Computed values

The band of the symmetric Ru-C stretch of CH bonded to two C and Ru (2 modes per cell) at the reacting site after the step RuCp2 → Ru(C5H5)* + C5H5* on bare ruthenium (0001) substrate (1.0 nm² surface cell) was studied in r2SCAN+rVV10 (remark: such values missed their lab check in r2SCAN+rVV10; the product may have lower forms), where its harmonic wavenumber (intensity-weighted mean) equals 306 cm-1 and its harmonic wavenumber with D in place of H equals 301 cm-1.
the reaction SiHF3* → SiHF2* + F* on Si-terminated HfSi(210) (axes b < c < a) was studied in harmonic transition-state theory on r2SCAN+rVV10//rev-vdW-DF2 (remark: the same calculation in rev-vdW-DF2 missed its lab check on barriers), where its log10 of the forward rate constant in s⁻¹ (200 °C) equals 9.7, its log10 of the forward rate constant in s⁻¹ (300 °C) equals 10.2, its log10 of the forward rate constant in s⁻¹ (400 °C) equals 10.6, its log10 of the backward rate constant in s⁻¹ (300 °C, per site at unit coverages) equals 9.6 and its log10 of the reaction probability per collision from the gas (300 °C) equals 0.0.
A Zn atom (bonded to 4 O; 2.41 Å from the defect) at interstitial H (charge +1; as a hydroxyl; nearest metals Ga at 2.3 Å, Zn at 2.4 Å, Zn at 2.4 Å, Ga at 2.7 Å and Ga at 3.0 Å) in amorphous multicomponent oxide with In, Ga and Zn cations in a mole ratio of 1:4:1 was studied in DFT (r2SCAN) (remark: such values missed their lab check; a learned potential made the glass), where its quadrupole coupling C_Q of ⁶⁷Zn equals 14.1 MHz and its field-gradient asymmetry η equals 0.52.
Within r2SCAN with HSE06 band edges + a polaron self-interaction correction, the point defect Ba_{In} in Al₇InN₈ [Cm, #8] (alloy with an ordered atomic arrangement) (remark: the host's gap may be too narrow; this method missed its lab check) is found to have a transition level above valence band (0/-1) of 2.02 eV and a transition level below conduction band (0/-1) of 2.51 eV.
Within DFT (r2SCAN), As_Si at the coincidence-site interface between C54 TiSi₂(001) and wz-AlN(0001̄) terminated by N (in place of Si, 2.8 Å from the interface plane, 0.79 nm² per solute atom, 4:9 surface-cell supercell match, 0.1° in-plane twist, strain of 2.5% and 1.9% applied to AlN, a < b < c) (remark: not checked against measurements; an idealized interface, with no sites tried inside the AlN) is found to have a segregation energy from a substitutional site in bulk TiSi2 (negative if bound) of -0.12 eV.
Zr_{Ga}–V_{Ga} in beta-Ga₂O₃ [C2/m, #12] (Ga sites with 4 O ligands, mean bond length 1.84 Å, and 4 O ligands, mean bond length 1.84 Å, net spin moment 1 μB when the charge is +1 and 2 μB when it is 0, metastable geometry at charge +1) was studied in DD-r2SCAN (remark: it has rearranged away from the named sites; one charge is never the lowest (negative U); may be a broken-symmetry spin state; its two charges lie on unlike sites; such values missed their lab check), where its vertical emission energy if radiative (electron capture at charge +1) equals 2.96 eV.
Within DFT (r2SCAN), bulk BAs (F-43m) in which Ge substitutes for 6.25% of the As (N_Ge = 2.3×10²¹ cm⁻³) (periodic charge-neutral doping, pristine r2SCAN lattice constants) (remark: not checked against measurements) is found to have a mean linear lattice strain if the cell were freed of 0.001 %, a linear lattice strain per dopant density of 0.00 Å³ and a theoretical change in the band gap from the dopants' lattice strain alone of 0.000 eV.
Within r2SCAN molecular dynamics, one impact of a neutral 50 eV Ar atom on α-cristobalite SiO₂(101) bearing 4.9 single silanol groups per nm² (normal incidence, impact parameters 0.60 Å to H (0.1 Å above the surface) and 1.31 Å to O (0.3 Å below), slab at 0 K, depth measured from the topmost host atom, positive inward) (remark: the total energy wasn't well conserved; one trajectory, not a mean) is found to have a kinetic energy of the slab (at 0.8 fs) of 0.00 eV, a kinetic energy of the slab (at 5 fs) of 0.00 eV, a kinetic energy of the slab (at 9.2 fs) of 0.02 eV, a kinetic energy of the slab (at 13.4 fs) of 0.94 eV, a kinetic energy of the slab (at 18.4 fs) of 5.60 eV and a kinetic energy of the slab (at 23.6 fs) of 11.50 eV.
Within r2SCAN molecular dynamics, the recoil ejection of SiH from the surface of initially bare Si(111), with adatoms and rest atoms (2×2), then modified (added H: 2.6 per nm²) (single trajectory, recoil energy 8.937 eV, whole SiH group kicked along the outward surface normal, 3 Si–Si bonds to the surface, group's Si atom 2.86 Å below the topmost atom, 1.54 nm² cell, 0 K) is found to have a rise of the SiH (at 7.12 fs) of 0.54 Å, a rise of the SiH (at 14.88 fs) of 1.06 Å, a rise of the SiH (at 24.45 fs) of 1.57 Å, a rise of the SiH (at 36.15 fs) of 2.03 Å, a rise of the SiH (at 52.06 fs) of 2.51 Å and a rise of the SiH (at 75.76 fs) of 3.02 Å.
An O atom (neighbours Ga at 1.82 Å (which has 4 O), In at 2.04 Å (6 O), In at 2.13 Å (5 O)) in amorphous multicomponent oxide with In, Ga and Zn cations in a mole ratio of 2:3:1 (defect-free, melt-quenched sample 4, broadened by 1 eV, energy scale aligned to the experimental peak of ZnO) was studied in r2SCAN with half a core hole (remark: such values missed their lab check; a learned potential made the glass), where its onset of the O K-edge absorption (where the cross-section reaches 0.25 Mb) equals 531.82 eV, its centroid of the O K-edge absorption (over 528 to 548 eV) equals 538.99 eV, its peak energy of the O K-edge absorption (1st of 2 peaks) equals 537.7 eV and its peak energy of the O K-edge absorption (2nd of 2 peaks) equals 543.1 eV.
Within DFT (r2SCAN), Cr_Al at the (110) APB in AlIr [Pm3̄m, #221] (1/2[11̄1] shift, after a sideways translation away from the ideal geometry) is found to have a magnetic moment of Cr (on the site nearest the fault plane) of 2.73 μB and a magnetic moment of Cr (far from the fault) of 2.94 μB.
Within HSE06 (relaxed in HSE06), an interstitial N₂ in amorphous InGaZnO_x (In:Ga:Zn = 5:1:6) (void-adjacent site where it sits as molecular N₂ in charge state 0, neither N bonded to a metal, E_F at the CBM, relative to N₂ gas) (remark: a learned potential made the glass; not checked against measurements; without dispersion; one site in one model; includes a lasting rearrangement of the glass) is found to have a formation energy (charge 0) of 1.34 eV.
Within r2SCAN+rVV10, the ligand transfer F* + SiF2Cl2 → Cl* + SiF3Cl, which hands Cl to a top La atom (originally bonded to 9 F) on (0001) LaF₃ surface (1.33 nm² supercell) (remark: not checked against measurements; other bonds change too) is found to have a reaction energy (from the separated reactants to the separated products) of -0.71 eV, a reaction energy (from the separated reactants to the adsorbed products, before desorption) of -1.26 eV and a desorption energy of the gaseous product of 0.55 eV.
Within B2GP-PLYP-D3(BJ)//ωB97X-D3(BJ), the gas-phase dissociative ionization e⁻ + Te(NEtMe)2 → Te(NEtMe)⁺ + NEtMe + 2 e⁻ (remark: not checked against measurements; a ground state's spin is unsure) is found to have a thermochemical threshold energy at 0 K of 9.03 eV.
An In atom (bonded to 4 O; 3.49 Å from the defect) at interstitial H (charge -1; as H on metal; nearest metals Zn at 1.7 Å, Zn at 1.7 Å, Zn at 2.1 Å, In at 3.4 Å and Zn at 3.5 Å) in amorphous oxide of In and Zn in the atomic ratio 1:1 was studied in DFT (r2SCAN) (remark: not checked against measurements; a learned potential made the glass; usually not the lowest form at this charge; includes a lasting rearrangement of the glass; without the cell's charged background, about 0.2 eV higher per unit of positive charge; with the core hole its sign may differ), where its initial-state In 1s binding-energy shift (relative to its element's mean in the defect-free film) equals 0.49 eV and its initial-state In 1s binding-energy shift (relative to the same atom without the defect) equals 0.07 eV.
Within G0W0@ωB97X-D3(BJ)//ωB97X-D3(BJ), gaseous SbMe2(NHMe) (name: dimethyl(methylamido)antimony) (remark: not checked against measurements) is found to have a binding energy of occupied level 8 (counted from the highest, with levels of like energy grouped) of 14.4 eV, a binding energy of occupied level 9 (counted from the highest, with levels of like energy grouped) of 14.8 eV, a binding energy of occupied level 10 (counted from the highest, with levels of like energy grouped) of 15.6 eV, a binding energy of occupied level 11 (counted from the highest, with levels of like energy grouped) of 17.0 eV, a binding energy of occupied level 12 (counted from the highest, with levels of like energy grouped) of 21.4 eV and a binding energy of occupied level 13 (counted from the highest, with levels of like energy grouped) of 21.9 eV.
zinc blende AlN with Zn on 8.33% of the cation sites and Ge on 8.33% of the cation sites (stress-free, one quasi-random Al40Zn4Ge4N48 cell) was studied in DFT (LDA) (remark: not checked against measurements), where its lattice constant a equals 4.361 Å.
Within DFT (r2SCAN), N-on-O substitutional defect near the amorphous SiO₂/amorphous InGaZnO₄ heterointerface (2.5 Å into the amorphous InGaZnO4 from interface 1, at a site bonded to 1 Ga + 1 In + 1 Zn, Fermi level at the VBM of amorphous InGaZnO4, against N2 molecules and O2 molecules) (remark: one site in one model; not checked against measurements) is found to have a formation energy (charge 0) of 4.70 eV and a formation energy (charge -1) of 5.59 eV.
Within DFT (r2SCAN), an O atom (bonded to 1 In and 2 Ga; 2.75 Å from the defect) at an O vacancy (charge 0; the missing O was bonded to 1 In and 2 Ga; nearest metals Ga at 1.5 Å, In at 1.5 Å, Ga at 2.5 Å, Ga at 3.3 Å and In at 3.4 Å) in amorphous oxide of In and Ga in the atomic ratio 1:2 (remark: not checked against measurements; a learned potential made the glass; with the core hole its sign may differ) is found to have an initial-state O 1s binding-energy shift (relative to its element's mean in the defect-free film) of -0.30 eV and an initial-state O 1s binding-energy shift (relative to the same atom without the defect) of -0.23 eV.
A C atom (in C12H33HfN4; bonded to 2 H, N and C; C-N 1.46 Å, C-C 1.52 Å; one of 2 alike) of reacted Hf(NEtMe)4 (turned into C12H33HfN4 (with H from the slab, on O)) on hydroxylated (111) surface of bixbyite-type In₂O₃ with a bridging OH coverage of 3.4 nm⁻² (surface coverage 0.56 nm⁻²) was studied in r2SCAN+rVV10 (remark: other products may be lower), where its bond length C-H equals 1.10 Å and its height above the adsorbate-free surface's top heavy atom equals 2.3 Å.
thermal ALD of Mo5Si3 on Si-terminated Mo5Si3(110) from Mo((CH3)3CN)2(N(CH3)2)2, then SiCl4, then H2 (doses: 10 Pa for 2 s then 100 Pa for 10 s then 100 Pa for 10 s, with 5 s purges) was studied in a mean-field microkinetic model on rev-vdW-DF2 (worse than guessing on published processes) (remark: this model missed its lab check; growth from the precursor alone may be false; the model has no sink for the precursor's carbon, so any that stays limits growth; some by-products' volatility is assumed; saturation is unsure, as dense layers rebuild the surface; no growth of Mo5Si3, with solid Si3N4 favoured; that may be false, as this functional puts deposition too far uphill; not yet steady), where its net Mo growth per cycle (400 °C) equals 0.015 atoms/nm² and its net Si growth per cycle (400 °C) equals 0.030 atoms/nm².
Within transition-state theory with Eckart tunneling on r2SCAN-D4//ωB97X-D3(BJ), the gas-phase oxidative addition CuCp + SiH2Cl2 → CuH(SiHCl2)Cp (remark: the same calculation in ωB97M-V missed its lab check on rates; part of the path wasn't followed, so the barrier may be higher; needs a change of spin, so may be far slower; may be far slower at low pressure; a path in another spin may be far faster) is found to have a log10 of the rate constant in cm³ molecule⁻¹ s⁻¹ (100 °C, triplet path, high-pressure limit) of -26.5, a log10 of the rate constant in cm³ molecule⁻¹ s⁻¹ (200 °C, triplet path, high-pressure limit) of -23.6, a log10 of the rate constant in cm³ molecule⁻¹ s⁻¹ (300 °C, triplet path, high-pressure limit) of -21.7 and a log10 of the rate constant in cm³ molecule⁻¹ s⁻¹ (400 °C, triplet path, high-pressure limit) of -20.4.
polar orthorhombic HfO₂ (space group Pca2_1) with 6.25% of the cations replaced by Mg and 12.5% by Nb (stress-free boundary conditions, one quasirandom Hf₂₆Nb₄Mg₂O₆₄ simulation cell, whole-cell polarization switching that swaps polar and spacer layers) was studied in HSE06 on r2SCAN+rVV10 geometries, where its theoretical band gap (at the transition state) equals 4.85 eV.
diffusion of the Si vacancy along the coincidence interface of Si-terminated CoSi2(111) with two sheets of graphene (surface cell ratio 3:7, relative rotation 10.9°, residual graphene strain 0.1% / 0.1%) was studied in rev-vdW-DF2 (remark: the same calculation in r2SCAN missed its lab check; an idealized interface), where its segregation energy from the same defect in bulk CoSi2 (negative if bound) equals -0.60 eV.
a single boron atom on the (110) face of niobium was studied in DFT (PBEsol) (remark: not checked against measurements; the adatom is metastable, as it's lower once it enters or rearranges the surface), where its adsorption energy from the free atom (negative if bound) equals -6.400 eV.
B interstitial at the 90° Shockley partial dislocation in C [Fd3̄m, #227] (Burgers vector 1/6⟨112⟩, line along ⟨110⟩, glide plane (111), core structure: glide set, with the double-period reconstruction, one defect per 10.1 Å of line) was studied in HSE06 on r2SCAN geometries (remark: the same calculation in r2SCAN missed its lab check in Si), where its binding energy to the dislocation (positive if they attract, Fermi level at mid-gap, charge 0 at the core and -1 in the bulk) equals 7.16 eV, its binding energy to the dislocation (positive if they attract, charge +1) equals 7.25 eV and its binding energy to the dislocation (positive if they attract, charge 0) equals 7.30 eV.
A Zn atom (bonded to 4 O at 1.89 to 2.20 Å) in amorphous Ga-Zn oxide (Ga:Zn = 1:5) (defect-free, quenched sample 3) was studied in LAK on r2SCAN geometries (remark: such values missed their lab check; a learned potential made the glass; the sign means little, as η is near 1), where its quadrupole coupling C_Q of ⁶⁷Zn equals 28.0 MHz.
Within PBE0-D3(BJ)//ωB97X-D3(BJ), the gas-phase formation of MoH₂(O)₂ and AlH₂Cl from MoH(O)₂Cl and AlH₃ via ligand exchange (remark: not checked against measurements; one step's saddle wasn't found in DFT) is found to have a transition-state enthalpy at 298 K (relative to the separated reactants, singlet path, step 1 of 2) of -95.1 kJ/mol.
Within DD-r2SCAN, the point defect Ge_{Hf} in HfSiO₄ [I4₁/amd, #141] (spin magnetic moments of 1 and 0 μB in charge states -1 and -2, respectively) (remark: one charge is never the lowest (negative U); such barriers missed their lab check, and real ones can be far lower) is found to have a classical capture barrier from the configuration-coordinate curves (electron capture at charge -1) of 0.86 eV and a Marcus capture barrier (electron capture at charge -1) of 0.82 eV.
An H atom (of a hydroxyl; nearest O at 0.998 and 1.79 Å; its O has In at 2.12 Å (which has 6 O), In at 2.17 Å (6 O), In at 2.34 Å (6 O)) at interstitial H (charge +1; as a hydroxyl; nearest metals In at 2.4 Å, In at 2.4 Å, In at 2.7 Å, Ga at 2.7 Å and Ga at 2.9 Å) in amorphous In-Ga oxide (In:Ga = 2:1) was studied in HSE06 on r2SCAN geometries (remark: such values missed their lab check, which had only other elements; a learned potential made the glass), where its quadrupole coupling C_Q of ²H equals 0.200 MHz and its field-gradient asymmetry η equals 0.08.
Within optB88-vdW//rev-vdW-DF2, the reaction Pt(CH3)2(cod)(g) + 1/2 CH3OH(g) → Pt(s) + 5 C2H2(g) + 1/2 CO(g) + 5 H2(g) (cod: 1,5-cyclooctadiene) (remark: this method missed its lab check, putting depositions too far uphill) is found to have an electronic reaction energy of 13.02 eV, a reaction free energy with each gas at 1 bar (200 °C) of 5.19 eV, a reaction free energy with each gas at 1 bar (300 °C) of 3.87 eV and a reaction free energy with each gas at 1 bar (400 °C) of 2.52 eV.
Within rev-vdW-DF2//r2SCAN+rVV10, the removal of one surface atom as GeBr4(g) on Ge(110), with one H on each top Ge atom, after replacing 8.8 H per nm² by Br (1.36 nm² cell) (remark: not checked against measurements; a rebuilt layer, which a real surface needn't reach; an upper bound) is found to have a removal energy (at the easiest site found, with any ligands taken from the surface) of 2.45 eV.